DFT results

## Rb₂TlCo₂F₇ (Imm2, orthorhombic)
r2SCAN+U results
net moment: 0.00 μB per atom

## Ba₂Mg₁₆In (R3m, rhombohedral)
r2SCAN results
elastic constant (C11): 66.9 GPa
elastic constant (C12): 18.6 GPa
elastic constant (C13): 12.7 GPa
elastic constant (C33): 77.4 GPa
elastic constant (C44): 23.4 GPa
elastic constant (C14): -0.8 GPa

## Ir₂Zn₁₁ (I4̄3m, cubic)
r2SCAN results
mean Bader charge (Ir): -1.25 e
mean Bader charge (Zn): 0.23 e

## SrLaAu2 (Amm2)
r2SCAN results
permittivity at 633 nm (ε1): -6.0
permittivity at 633 nm (ε2): 8.1

## Fe5NiRh6 (Cmmm)
r2SCAN results
states at the Fermi level per eV per atom of its element (Fe 3d): 0.53
states at the Fermi level per eV per atom of its element (Ni 3d): 1.74
states at the Fermi level per eV per atom of its element (Rh 4d): 0.22

## Ba₂Te₃ (P1̄, triclinic)
r2SCAN+rVV10 results
elastic constant (C44): 11.9 GPa
elastic constant (C55): 7.3 GPa
elastic constant (C66): 25.2 GPa
elastic constant (C14): -2.2 GPa
elastic constant (C15): 5.4 GPa
elastic constant (C16): -1.6 GPa

## Sm2Pt6P3 (I41/amd)
r2SCAN results
mean Bader basin volume (Sm): 16.6 Å³
mean Bader basin volume (Pt): 19.7 Å³
mean Bader basin volume (P): 13.7 Å³

## Cu2CoGeSe4 (I-4)
r2SCAN shifted to the HSE06 gap results
refractive index at 589 nm (across c): 4.09
refractive index at 589 nm (along c): 3.79

## Cu6Au2Ga (C2/m)
r2SCAN results
field gradient Vzz (Ga): -9.58 ×10²¹ V/m²
field gradient's asymmetry (Ga): 0.48
quadrupole coupling size (Ga): 39.6 MHz
highest NQR line (Ga): 20.5 MHz

## Sc₂W₃Ge₄ (P2₁/c, monoclinic)
r2SCAN results
electrons per atom (filled shells, Ge 4p): 3.0
band centre from the Fermi level (filled shells, Ge 4p): -4.18 eV

## CsIn₂Sn₂Cl₇ (Imm2, orthorhombic)
HSE06 results
theoretical band gap: 2.24 eV

## IrSbSe (Pca2₁, orthorhombic)
r2SCAN results
electrons per atom (filled shells, Ir 5d): 8.0
band centre from the valence band top (filled shells, Ir 5d): -2.33 eV
electrons per atom (filled shells, Sb 5s): 1.6
band centre from the valence band top (filled shells, Sb 5s): -9.17 eV
electrons per atom (filled shells, Sb 5p): 3.1
band centre from the valence band top (filled shells, Sb 5p): -3.33 eV